DFT results

In-Ga-Zn oxide (amorphous, 4:2:3 metal atomic ratio), O atom (neighbours In at 2.12 Å (which has 6 O), In at 2.14 Å (5 O), In at 2.20 Å (6 O), Zn at 2.26 Å (5 O)), quenched structure 4, no defects, broadening of 1 eV, energy axis shifted so the ZnO peak matches experiment / r2SCAN with half a core hole (remark: not checked against measurements; a learned potential made the glass) / maximum cross-section σ_max of the 1st of 2 O K-edge absorption peaks 1.09 Mb / σ_peak (O K-edge, 2nd of 2 peaks) 1.00 Mb